DFT results

rev-vdW-DF2//r2SCAN+rVV10 run on GaEt3 adsorbed on fluorinated bixbyite In2O3(111), with 3.4 bridging F per nm², coverage 0.56 per nm², intact (remark: not checked against measurements; at best metastable, as a reacted form is lower in r2SCAN+rVV10) finished: E_slab+ads − E_slab − E_ads,free = -1.02 eV
rev-vdW-DF2 run on adsorbed AlI3 on an Al3Sc(111) surface terminated by aluminum and scandium and already carrying 2.5 acetylacetonate ligands per square nanometer, 2.03 nm² cell, acac: acetylacetonate (remark: this method missed its lab check on clean surfaces; the layer rearranges into a higher form than its reference, and a lower one may exist; an adsorbed state may be short-lived) finished: chemisorption or physisorption energy (negative if bound) = -1.57 eV